Computed values

Q: What does PBE+D3(BJ) give for Cl-site S (site 4 of 4) in ordered Hf0.5Zr0.5Cl4 (space group P1, triclinic) (substitution level 1/24)?
A: The net spin moment of the cell is 1.002 μB and the largest spin moment on one atom is 0.472 μB.

Q: What does GGA-PBE give for ordered Zr1.5Ti0.5N(010) (space group Amm2, orthorhombic) (15.4 Å slab)?
A: The mean distance to the nearest neighbour is 2.183 Å, the distance between the film's outermost nuclei is 14.33 Å and the shortest distance between two atoms is 2.095 Å.

Task: estimate the LDA (VWN) result for MoFe2B4 (space group Immm).
Answer: net magnetic moment 0.19 μB per atom

Q: What does DFT-LDA give for a (100)-oriented surface of Hf2Si (dihafnium silicide) (space group I4/mcm, tetragonal) (12.9 Å slab)?
A: The surface energy is 2.93 J/m².

Q: What does GGA-PBE give for ordered W0.5Mo0.5O3 (space group P4mm, tetragonal)?
A: The lattice constant a is 5.313 Å and the lattice constant c is 4.107 Å.

Q: What does GGA-PBEsol give for a neutral Sb-on-Al antisite defect (site 4 of 6) in ordered AlAs0.5Sb0.5 (space group P1, triclinic) (24-atom simulation cell)?
A: The mean outward shift of the defect site's first shell of neighbours is 0.233 Å and the largest shift of a host atom is 0.771 Å.

Task: estimate the LAK result for a neutral Ga monovacancy (4-fold site) in GaAlNAs (space group P3m1, trigonal) (32-atom simulation cell).
Answer: density of states within about 0.4 eV of the Fermi level 0.125 states/eV per atom

Q: What does GGA-PBE give for FeCoN(100) (space group Pmn21, orthorhombic) (5.6 Å slab)?
A: The surface energy is 1.57 J/m².